Simulation summary

HSE06-D3(BJ)//r²SCAN+rVV10 predicts that the reaction Cl* + H* → HCl(g) (recombinative desorption; both atoms leave one Ge atom) with both atoms from the first of two neighbouring top atoms that aren't dimerised (GeH-Cl and GeH-H) on otherwise H-covered Si(001)-2×1, with its top three layers of Ge (2.36 nm² cell) (remark: r2SCAN+rVV10 missed its lab check on barriers) has an activation barrier of 1.93 eV and a reverse barrier (from the adsorbed products) of 0.75 eV. r²SCAN on r²SCAN+rVV10 geometries gives a surface Si atom (bonded to 3 Si, and to Si of the adsorbate; 0.3 Å below the adsorbate-free surface's top heavy atom) beside reacted SiH3(NMe2) (split into SiH3 (on Si) and C2H6N (on Si)) on bare Si(100) in the p(2×2) buckled-dimer reconstruction (coverage 0.85 per nm²) (remark: other products may be lower) a Bader charge of Si (ground state) of -0.08 e and a Bader charge of Si (with the core hole, counting its charge) of -1.50 e. HSE06 hybrid DFT predicts that Sb migration by the vacancy mechanism in CuAu-I ordered InGaAs2 (space group P-4m2) (an ordered alloy, path: the lowest for long-range travel, on As's site, paired with a vacancy of As, charge +1) (remark: a rival form or path lies close; not checked against measurements) has a migration volume (positive if pressure raises the barrier) of 2.1 Å³, a slope of the migration barrier with tensile biaxial strain in the (001) plane of 60 meV/%, a slope of the migration barrier with tensile strain under uniaxial stress along [100] of the tetragonal cell (minimum over orientations) of -10 meV/% and a slope of the migration barrier with tensile strain under uniaxial stress along [100] of the tetragonal cell (maximum over orientations) of 69 meV/%. transition-state theory on r²SCAN+rVV10 predicts that the reaction OH* + FC6H4NH2 → C6H5FN* + H2O on amorphous SiO₂ with 4.1 OH/nm² (1.45 nm² cell, gas at 10 Pa) (remark: this method missed its lab check on sticking probabilities; one patch of a glass that a learned potential made; the slab has a lower form) has a log10 of the net rate per site in s⁻¹, ignoring competing reactions (150 °C) of -7.5, a log10 of the net rate per site in s⁻¹, ignoring competing reactions (250 °C) of -6.3, a log10 of the net rate per site in s⁻¹, ignoring competing reactions (350 °C) of -5.6 and a log10 of the net rate per site in s⁻¹, ignoring competing reactions (450 °C) of -5.0. HSE06 hybrid DFT gives a fluorine dopant on an oxygen site paired with a vacancy on the gallium sublattice in monoclinic gallium(III) oxide (in its lowest form at each charge) (remark: the supercell may bias an open shell's anisotropy; not checked against measurements) a lowest principal value of the elastic dipole (positive if it expands the crystal) (charge -1, Fermi level at the valence band top) of -12.3 eV, a middle principal value of the elastic dipole (positive if it expands the crystal) (charge -1, Fermi level at the valence band top) of -3.6 eV and a highest principal value of the elastic dipole (positive if it expands the crystal) (charge -1, Fermi level at the valence band top) of 5.0 eV. a collision-limit estimate on ωB97M(2)//PBE0-D3(BJ) gives the gas-phase reaction Co(iPr-fmd)2 → Co(iPr-fmd) + iPr-fmd (iPr-fmd: N,N'-diisopropylformamidinato) (remark: not checked against measurements) a log10 of an upper bound on the high-pressure rate constant in s⁻¹ (200 °C) of -23.1, a log10 of an upper bound on the high-pressure rate constant in s⁻¹ (300 °C) of -15.4 and a log10 of an upper bound on the high-pressure rate constant in s⁻¹ (400 °C) of -10.0. HSE06 on r²SCAN+rVV10 geometries predicts that zinc blende AlN with Ga on 16.7% of the cation sites (stress-free, one quasi-random Al40Ga8N48 cell) (remark: not checked against measurements) has an energy relative to the wurtzite phase of 42.8 meV per formula unit. r²SCAN+rVV10 gives a Cl atom (bonded to Nb) of intact adsorbed NbCl5 on clean RuAl(110) (coverage 1.00 per nm²) (remark: at best metastable, as a reacted form is lower) a bond length Cl-Nb of 2.38 Å and a height above the adsorbate-free surface's top heavy atom of 4.7 Å. PBEsol ΔSCF on r²SCAN+rVV10 geometries predicts that a Co atom (bonded to 4 C, and to 2 Si and 2 Ni of the surface) of intact adsorbed CoCp(CO)2 on bare NiSi (010) substrate (Pnma axes, b < a, c) (coverage 0.89 per nm²) (remark: its lab check passed, but had no case like this; the thin slab distorts; the surface is metastable, as it has a lower form; partly dissociated, with a bond stretched by over 18%; its calibration, in a metal, may not carry over; a bond of the surface opens; less sure for a transition metal in a compound) has a core-level Co 2p3/2 binding energy (from the Fermi level, calibrated to one measured line) of 778.83 eV. r²SCAN+rVV10 on rescaled rev-vdW-DF2 geometries predicts that O occupying a single Al vacancy 5.5 Å below the γ-TiAl(110) surface with Al termination (indices of the four-atom cell, O relaxes off the site) (remark: the same calculation in rev-vdW-DF2 missed its lab check on pure metals; the slab may have a lower magnetic state) has a substitution energy (O taken from gaseous H2O minus H2, Al returned to solid Al) of 0.47 eV. ωB97X-D3(BJ) gives gaseous SnMe3(NCO)⁺ (doublet, cation of: (isocyanato)trimethyltin) a largest C-Sn-N angle of 113 degrees. B2GP-PLYP-D3(BJ)//ωB97X-D3(BJ) predicts that the gas-phase dissociative electron attachment e⁻ + Hhfac → CF3C(OH)CHCO + CF3⁻ (parent molecule: hexafluoroacetylacetone (enol)) (remark: not checked against measurements) has a thermochemical threshold energy at 0 K of 1.99 eV. HSE06 on r²SCAN geometries predicts that an In atom (neighbours O at 2.12, 2.15, 2.18, 2.20, 2.26 and 2.34 Å; nearest metal Ga at 3.05 Å; 4.8 Å from the defect) at an O vacancy (charge +1; the missing O was bonded to 1 In and 2 Ga; nearest metals Ga at 1.7 Å, Ga at 1.8 Å, In at 2.5 Å, In at 3.5 Å and In at 3.8 Å) in amorphous In-Ga-O with In:Ga = 1:1 (remark: not checked against measurements; a learned potential made the glass; this method's Ga and In couplings were 30 to 70% too small in two measured radicals; the isotropic part lacks core polarization; this form is never the stable one in HSE06) has an isotropic ¹¹⁵In hyperfine coupling of 65.2 MHz, a principal ¹¹⁵In hyperfine value (smallest in size) of 63.3 MHz, a principal ¹¹⁵In hyperfine value (middle in size) of 63.7 MHz and a principal ¹¹⁵In hyperfine value (largest in size) of 68.7 MHz. DD-PBE0 on HSE06 geometries gives a nitrogen dopant on an oxygen site in monoclinic HZO (HfZrO₄) (space group #7) (polar orthorhombic phase, Hf and Zr in alternate (001) planes, charge 0, spin 1/2, on the O site with 2 Hf and 1 Zr at a mean 2.11 Å, about C1 symmetry, nucleus: Hf with 1 N at 2.10 Å and 6 O at 2.11 to 2.24 Å, 2.1 Å from the atom with the most spin) (remark: this charge is never the stable one) a net spin on the atom (in its Voronoi cell) of -0.003 electrons. r²SCAN+rVV10 gives an yttrium dopant on an indium site in cubic Al1 As4 In3 (space group #215) (an ordered alloy) a distance from the Y atom to its nearest neighbour, As (charge 0) of 2.75 Å and a displacement of the Y atom from the lattice site (charge 0) of 0.03 Å. transition-state theory on r²SCAN+rVV10 predicts that the reaction N-H* + MoF6 → N-MoF5* + HF on AlN(0001) surface terminated by NH₂ on three quarters of the top Al and by NH₃ on the remaining quarter (1.00 nm² cell, gas at 10 Pa) (remark: this method missed its lab check on sticking probabilities; a lower path may exist; a proton moves first, over the path's highest saddle; includes a surface proton's move; other bonds change too; the polar slab has an unscreened field) has a Arrhenius activation energy of the reaction from the adsorbed state (250 °C) of 0.45 eV, a log10 of the prefactor of the reaction from the adsorbed state in s⁻¹ (250 °C) of 13.4 and a log10 of the rate constant of the reaction from the adsorbed state in s⁻¹ (250 °C) of 9.0. HISS + one-dimensional multiphonon theory with HSE06 coupling gives B on Ga's site next to a vacancy of Ga in wurtzite GaN (space group P63mc) (net spin 1 μB at charge -2 and 0 μB at charge -3) (remark: from an extrapolated curve; other routes probably dominate; such values missed their lab check badly, and real capture can be far faster) a direct multiphonon capture cross-section at 300 K (hole capture at charge -3) of 4.5e-24 cm². HSE06-D3(BJ)//r²SCAN+rVV10 gives the reaction [C4H9S]* + HfCl4 → Cl* + [C4H9S]HfCl3 at a full inhibitor layer of butanethiol (bound by BuSH + OH* → C4H9S* + H2O; 3.0 per nm²), less one molecule per cell, on m-ZrO₂(-111) hydroxylated with 4.5 bridging OH nm⁻² (1.33 nm² cell) (remark: not checked against measurements; from a constrained structure, not a true saddle; the products lie above the transition state; the top may be a constrained point on the way into the layer) a transition-state energy (relative to the separated reactants) of -1.50 eV. r2SCAN meta-GGA gives a Ga atom (bonded to 4 O at 1.80 to 1.89 Å) (the higher in coupling of 2 such) in a-In–Ga–Zn–O with cation ratio In:Ga:Zn = 1:3:6 (defect-free, quenched sample 2) (remark: such values missed their lab check; a learned potential made the glass) a quadrupole coupling C_Q of ⁷¹Ga of 22.7 MHz and a field-gradient asymmetry η of 0.66. r²SCAN ΔSCF on r²SCAN+rVV10 geometries predicts that a surface Ti atom (bonded to 5 N, and to 2 C of the adsorbate; 0.1 Å below the adsorbate-free surface's top heavy atom) beside intact adsorbed C2H4 on clean TiN(100) (coverage 0.86 per nm²) (remark: its lab check passed, but had no case like this) has a core-level Ti 2p3/2 binding-energy shift (relative to the substrate's own line) of 0.06 eV, an initial-state part of the Ti 2p3/2 shift (relative to the substrate's own line) of 0.15 eV and a final-state (screening) part of the Ti 2p3/2 shift (relative to the substrate's own line) of -0.09 eV. HSE06 on r²SCAN geometries gives an O atom (bonded to 3 In and 1 Zn; 2.76 Å from the defect) at an O vacancy holding two H (charge 0; as two H on metals; the missing O was bonded to 3 In and 1 Zn; nearest metals In at 2.1 Å, In at 2.3 Å, Zn at 2.3 Å, In at 2.4 Å and Zn at 2.9 Å) in amorphous InGaZnO4 (remark: such values missed their lab check; a learned potential made the glass; includes a lasting rearrangement of the glass) a quadrupole coupling C_Q of ¹⁷O of 1.67 MHz. LAK + Boltzmann transport with a constant mean free path predicts that Ir4Si5 (space group P21/m) (r2SCAN structure, axes b < a < c) (remark: the same calculation in r2SCAN missed its lab check; so anisotropic that a polycrystal's value can lie far from the mean) has an apparent carrier density from the size of the mean Hall coefficient at 295 K of 1.40 ×10²² cm⁻³ and a Hall mobility at 295 K per nm of mean free path of 1.53 cm²/(V s). r2SCAN meta-GGA gives an O atom (bonded to 1 In and 2 Zn; 2.94 Å from the defect) at interstitial H (charge -1; as H on metal; nearest metals Zn at 1.7 Å, Zn at 1.9 Å, In at 2.2 Å, Zn at 2.7 Å and Ga at 3.5 Å) in a-In–Ga–Zn–O with cation ratio In:Ga:Zn = 1:1:2 (remark: not checked against measurements; a learned potential made the glass; usually not the lowest form at this charge; without the cell's charged background, about 0.2 eV higher per unit of positive charge; with the core hole its sign may differ) an initial-state O 1s binding-energy shift (relative to its element's mean in the defect-free film) of -0.67 eV and an initial-state O 1s binding-energy shift (relative to the same atom without the defect) of -0.29 eV. r2SCAN meta-GGA gives a Ga atom (bonded to 4 O; 3.86 Å from the defect) at an O vacancy (charge +2; the missing O was bonded to 4 In; nearest metals In at 2.4 Å, Ga at 2.4 Å, In at 2.6 Å, In at 2.7 Å and In at 2.7 Å) in a-In–Ga–Zn–O with cation ratio In:Ga:Zn = 3:1:1 (remark: not checked against measurements; a learned potential made the glass; the structure isn't a minimum in HSE06; without the cell's charged background, about 0.2 eV higher per unit of positive charge; with the core hole its sign may differ) an initial-state Ga 1s binding-energy shift (relative to its element's mean in the defect-free film) of -0.24 eV and an initial-state Ga 1s binding-energy shift (relative to the same atom without the defect) of 0.01 eV. binary-encounter-Bethe (BEB) theory on Hartree-Fock orbitals with an ωB97M-V threshold gives gaseous AlH2Me (name: dihydrido(methyl)aluminium) (remark: not checked against measurements) a total electron-impact ionization cross section at 12 eV of 0.285 Å², a total electron-impact ionization cross section at 15 eV of 1.15 Å², a total electron-impact ionization cross section at 20 eV of 3.13 Å², a total electron-impact ionization cross section at 30 eV of 5.49 Å², a total electron-impact ionization cross section at 50 eV of 7.00 Å² and a total electron-impact ionization cross section at 70 eV of 7.09 Å². RPBE gives Cu at the coincidence interface of Mo(110) with β-Si3N4(0001) (one solute atom per 1.05 nm², matched at 15:2 surface cells, rotated by 19.5°, Si3N4 strained by 3.6% and 1.5%) (remark: the same calculation in r2SCAN missed its lab check; an idealized interface, with no sites tried inside the Si3N4; the fracture surfaces are metastable; includes a transfer of charge that parted faces wouldn't have) a Rice-Wang change in the work of separation per solute atom (negative if embrittling) (solute on the Si3N4 fracture surface) of -0.29 eV. B3LYP-D4/C-PCM with 12 explicit outer waters gives the [Hg(C₂H₇NO)(H₂O)₃]2+ cation in aqueous media (roughly trigonal bipyramidal, singlet, ligand bound by 1 alcohol OH and 1 amine N, protonated at coordinated alcohol O; ligand, in any protonation state: ethanolamine) a mean bond length from Hg to the ligand's amine N of 2.138 Å, a mean bond length from Hg to the ligand's alcohol OH of 2.788 Å, a mean bond length from Hg to water of 2.423 Å, a number of hydrogen bonds donated to the outer waters of 9 and a number of hydrogen bonds accepted from the outer waters of 3. r2SCAN meta-GGA gives Ti-doped InGaZnO₄ (R3m, 25% of Zn sites substituted, 3.1×10²¹ cm⁻³) (crystal with Ga and Zn in separate layers, periodic array of neutral dopants, at the undoped r2SCAN lattice, no spin-orbit coupling) (remark: not checked against measurements; dopant states pin the Fermi level, so the carrier count is an estimate) a shift of the conduction band edge on doping (aligned at the host's cores) of 0.013 eV, a spectral weight kept by the conduction band edge of 97 %, a share of the conduction band edge on Ti of 1.1 % and a spin splitting of the conduction band edge (minority minus majority) of 0.023 eV. r2SCAN meta-GGA predicts that polar o-HfO₂ with 3.12% of the cations replaced by Ca and 1.56% of the O sites left vacant as compensation ((111) film at -2% biaxial strain, one quasi-random Hf31CaO63 cell, uniform polarization reversal through the tetragonal structure) (remark: the same calculation in r2SCAN+rVV10 missed its lab check; the tetragonal structure is no minimum here, so the path may pass by others; real films switch at far lower fields) has an intrinsic coercive field from the path's steepest slope (forward) of 12.7 MV/cm and an intrinsic coercive field from the path's steepest slope (backward) of 9.3 MV/cm. RPBE//rev-vdW-DF2 gives the reaction Ta(N(CH3)2)3(NH2)* → Ta(N(CH3)2)3(NH)* + H* on N-terminated ε-TaN(10-11) (remark: this method puts whole depositions too far uphill) a reaction energy (each species adsorbed separately) of -1.38 eV. DLPNO-CCSD(T)/CBS//B3LYP-D4 plus ωB97M-V/SMD solvation gives the reaction H₂O₂ + SiF₃(SiH₂OH) → H₂O + SiF₃(OSiH₂OH) in aqueous solution (undissociated molecules at 1 mol/L in pure water, no explicit solvent) (remark: checked against only a few measurements) a Gibbs energy of reaction at 25 °C of -585.9 kJ/mol. B2GP-PLYP-D3(BJ)//ωB97X-D3(BJ) gives the gas-phase dissociative ionization e⁻ + Sn(tBu)(NMe2)2 → Sn(NMe2)2 + tBu⁺ + 2 e⁻ (remark: not checked against measurements) a thermochemical threshold energy at 0 K of 7.24 eV.